Compound & Case & Theory & Remark & Result \\
\hline
reaction MoCp2Cl2* + H* → MoCp2Cl* + HCl* on Mo(110) precovered with 11.4 H per nm² & 1.75 nm² cell & harmonic transition-state theory on RPBE//rev-vdW-DF2 & an adsorbed state may be short-lived; a lower path, on which other bonds change too, may exist; only an estimate, as no saddle converged; may be too fast, as any rise to the separated fragments isn't counted & log10 of the forward rate constant in s⁻¹ (200 °C, per site at unit coverages) -26.4; log10 of the forward rate constant in s⁻¹ (300 °C, per site at unit coverages) -19.5; log10 of the forward rate constant in s⁻¹ (400 °C, per site at unit coverages) -14.6 \\
reaction (CH3)2NNH2* → N(CH3)2* + NH2* on Ru(0001) precovered with 1.3 cod per nm² & 1.59 nm² cell, cod: 1,5-cyclooctadiene & harmonic transition-state theory on optB88-vdW//rev-vdW-DF2 & the same calculation in rev-vdW-DF2 missed its lab check on clean surfaces' barriers; may be too fast, as any rise to the separated fragments isn't counted & log10 of the forward rate constant in s⁻¹ (200 °C) 11.4; log10 of the forward rate constant in s⁻¹ (300 °C) 11.8; log10 of the forward rate constant in s⁻¹ (400 °C) 12.0 \\
the reaction RhCl(PF3)* → Rh(PF3)* + Cl* on Rh(100) & - & harmonic transition-state theory on r2SCAN+rVV10//rev-vdW-DF2 & the same calculation in rev-vdW-DF2 missed its lab check on barriers & log10 of the forward rate constant in s⁻¹ (200 °C) 11.7; log10 of the forward rate constant in s⁻¹ (300 °C) 11.8; log10 of the forward rate constant in s⁻¹ (400 °C) 11.9 \\
the reaction HCHO* → CH2* + O* on Ir(111) precovered with 1.9 (Cp) per nm² & 1.61 nm² cell & harmonic transition-state theory on r2SCAN+rVV10//rev-vdW-DF2 & the same calculation in rev-vdW-DF2 missed its lab check on clean surfaces' barriers; the layer has a lower arrangement that the search missed & log10 of the forward rate constant in s⁻¹ (200 °C) 2.2; log10 of the forward rate constant in s⁻¹ (300 °C) 4.2; log10 of the forward rate constant in s⁻¹ (400 °C) 5.5 \\